DFT results

* Ag2TeO3 (100) surface (P2_1/c), terminated by Ag2O over TeO: DFT-r2SCAN tensile surface stress τ averaged over in-plane directions 0.3 N/m
* intermetallic TiNbSn (010) surface (Cmcm), terminated by Ti over Sn: DFT-r2SCAN tensile surface stress τ averaged over in-plane directions 0.8 N/m
* intermetallic YRh4ZnIn2 (001) surface (P4/mmm), terminated by half a layer of ZnIn over 2 Rh: DFT-r2SCAN tensile surface stress τ averaged over in-plane directions 1.3 N/m
* intermetallic IrCuAl2 (001) surface (Cmme), terminated by half a layer of Cu over Al: DFT-r2SCAN tensile surface stress τ averaged over in-plane directions 1.0 N/m